Compound	Symmetry	Case	Method	Remark	Result
rhombohedral Ta3W3Mo	R3m, #160	-	SCAN+rVV10	-	D(E) averaged from about 0.4 eV below to about 0.4 eV above EF 0.579 states/eV per atom
tetragonal Mg5Rh4In	P4/mmm, #123	-	optB88-vdW	-	D(E) averaged from about 0.4 eV below to about 0.4 eV above EF 0.532 states/eV per atom
monoclinic Pt2GaSi	P21/m, #11	neutral gallium self-interstitial, 32-atom cell	HSE12s	-	D(E) averaged from about 0.4 eV below to about 0.4 eV above EF 0.177 states/eV per atom
rhombohedral PdNi3Ga3Al	R3, #146	neutral aluminum vacancy defect, 32-atom cell	HSE06	-	D(E) averaged from about 0.4 eV below to about 0.4 eV above EF 0.346 states/eV per atom
hexagonal NbBC	P-6m2, #187	-	HISS	-	D(E) averaged from about 0.4 eV below to about 0.4 eV above EF 0.269 states/eV per atom
rhombohedral La2Rh3Ge	R-3m, #166	neutral boron interstitial, 24-atom cell	HSE12	-	D(E) averaged from about 0.4 eV below to about 0.4 eV above EF 0.354 states/eV per atom
LaRhZn11	P-1	neutral H interstitial, 26-atom cell	HSE06	-	D(E) averaged from about 0.4 eV below to about 0.4 eV above EF 0.270 states/eV per atom
tetragonal ScBiSe	P4/nmm, #129	neutral bismuth-on-selenium antisite defect, 24-atom cell	PBEsol	-	D(E) averaged from about 0.4 eV below to about 0.4 eV above EF 0.438 states/eV per atom
monoclinic ordered PtSSe0.5Te0.5	Cm, #8	neutral sulfur-on-platinum antisite defect (next to 3 S, 1 Se and 2 Te), 36-atom cell	MS-PBEl	-	D(E) averaged from about 0.4 eV below to about 0.4 eV above EF 0.200 states/eV per atom
Cu3AsTe4	Fmm2	-	PBEsol	-	D(E) averaged from about 0.4 eV below to about 0.4 eV above EF 0.423 states/eV per atom
hexagonal Mg2Ni3In3	P63/mcm, #193	-	mBEEF	-	D(E) averaged from about 0.4 eV below to about 0.4 eV above EF 0.367 states/eV per atom
monoclinic Co3CuAl	P2/m, #10	-	vdW-DF	-	D(E) averaged from about 0.4 eV below to about 0.4 eV above EF 1.082 states/eV per atom; spin polarization ratio near the Fermi energy -49.09 %; highest spin moment of any atom 1.540 Bohr magnetons
Y2Ni4ZnAs3	C222	Co substituting for Ni (site 2 of 3), 1 in 12	r2SCAN	-	D(E) averaged from about 0.4 eV below to about 0.4 eV above EF 0.500 states/eV per atom; spin polarization ratio near the Fermi energy -10.54 %; highest spin moment of any atom 1.430 Bohr magnetons
orthorhombic SrHf2N3	Immm, #71	-	r2SCAN	-	D(E) averaged from about 0.4 eV below to about 0.4 eV above EF 0.252 states/eV per atom
Y8Si3Te4Se	R-3m	neutral Y vacancy (next to 3 Si and 3 Te), 32-atom cell	PBEsol	-	D(E) averaged from about 0.4 eV below to about 0.4 eV above EF 0.329 states/eV per atom
rhombohedral Ba2CaAu	R3m, #160	-	r2SCAN+SOC	-	D(E) averaged from about 0.4 eV below to about 0.4 eV above EF 1.047 states/eV per atom
orthorhombic MnGa3	Fmmm, #69	-	HISS	-	D(E) averaged from about 0.4 eV below to about 0.4 eV above EF 0.318 states/eV per atom; spin polarization ratio near the Fermi energy -1.64 %; highest spin moment of any atom 4.404 Bohr magnetons
monoclinic IrPtPd2Ge4	Pm, #6	-	HSE06	-	D(E) averaged from about 0.4 eV below to about 0.4 eV above EF 0.212 states/eV per atom; ΔH_mix relative to IrPdGe2 (Pmn21) and PtPdGe2 (Pmn21) 0.244 meV atom⁻¹
TiAl	I41/amd	neutral Al vacancy, 36-atom cell	MGGAC	-	D(E) averaged from about 0.4 eV below to about 0.4 eV above EF 0.599 states/eV per atom
Ir3Zn	I4/mmm	Cd substituting for Zn, 1 in 8	PBEsol	-	D(E) averaged from about 0.4 eV below to about 0.4 eV above EF 0.638 states/eV per atom
rhombohedral Ti3Pd4	R-3, #148	neutral palladium vacancy defect (8-fold site), 28-atom cell	r2SCAN	-	D(E) averaged from about 0.4 eV below to about 0.4 eV above EF 0.958 states/eV per atom
orthorhombic Ni2CuAgSn2	Amm2, #38	-	r2SCAN	-	D(E) averaged from about 0.4 eV below to about 0.4 eV above EF 0.487 states/eV per atom
orthorhombic BaMg4Pd	Pmma, #51	neutral magnesium-on-palladium antisite defect, 24-atom cell	HSE06	-	D(E) averaged from about 0.4 eV below to about 0.4 eV above EF 0.535 states/eV per atom
trigonal ordered Zr0.75Ti0.25Se0.25Te1.75	P3m1, #156	neutral selenium-on-tellurium antisite defect (site 7 of 7), 36-atom cell	LDA	-	D(E) averaged from about 0.4 eV below to about 0.4 eV above EF 0.441 states/eV per atom
C54 titanium digermanide	-	-	r2SCAN	-	D(E) averaged from about 0.4 eV below to about 0.4 eV above EF 0.349 states/eV per atom
hexagonal V4C2PS	P-6m2, #187	boron replacing carbon, 1 in 8	PBEsol	-	D(E) averaged from about 0.4 eV below to about 0.4 eV above EF 0.571 states/eV per atom
triclinic ordered PtSe1.4Te0.6	P1, #1	-	rev-vdW-DF2	-	D(E) averaged from about 0.4 eV below to about 0.4 eV above EF 0.307 states/eV per atom
HfZrAg2	P4mm	-	PBEsol	-	D(E) averaged from about 0.4 eV below to about 0.4 eV above EF 0.520 states/eV per atom; Voigt–Reuss–Hill shear modulus 56.21 GPa; VRH-averaged elastic modulus E 147.0 GPa; elastic constant C11 170.7 GPa; elastic constant C12 106.1 GPa; elastic constant C13 105.7 GPa
AgCuNiSn	Ama2	Au substituting for Cu, 1 in 8	vdW-DF-cx	-	D(E) averaged from about 0.4 eV below to about 0.4 eV above EF 0.450 states/eV per atom
RhNi4CuAl6	Amm2	neutral Ni-on-Al antisite (next to 6 Al, 6 Ni and 2 Rh), 24-atom cell	r2SCAN	-	D(E) averaged from about 0.4 eV below to about 0.4 eV above EF 0.443 states/eV per atom
monoclinic CrFe2Pd8	C2/m, #12	-	HSE06	not the ground state	D(E) averaged from about 0.4 eV below to about 0.4 eV above EF 0.410 states/eV per atom; spin polarization ratio near the Fermi energy -27.59 %; highest spin moment of any atom 3.771 Bohr magnetons
hP12-WB2	P63/mmc	-	PBEsol	-	D(E) averaged from about 0.4 eV below to about 0.4 eV above EF 0.263 states/eV per atom